| crystal | symmetry | functional | magnetic moment [μB/atom] |
|---|---|---|---|
| K3Mg2Cl7 | I4/mmm, #139 | r²SCAN+rVV10 | 0.00 |
| TcIr4PtBe4 | P4/mmm, #123 | GGA-PBEsol | 0.00 |
| NaBa2O | I4/mcm, #140 | GGA-PBEsol | 0.00 |
| niobium diantimonide (NbSb2) | C2/m, #12 | r²SCAN | 0.00 |
| Ca3TeBr4 | P-3m1, #164 | r²SCAN+D3 | 0.00 |
| Li5OsIrSi3 | R3m, #160 | r²SCAN | 0.00 |
| RbK2Cu3P2 | R-3m, #166 | r²SCAN | 0.00 |
| TlCdF3 | Pm-3m | HSE06 | 0.00 |
| Na2InGaS4 | I-4, #82 | r²SCAN+rVV10 | 0.00 |
| Cs4TeO5 | I4, #79 | HSE06 | 0.00 |
| Pb3(AsO4)2 | P21/c | r²SCAN+rVV10 | 0.00 |
| VO2(ClO2) | P21, #4 | r²SCAN+rVV10 | 0.00 |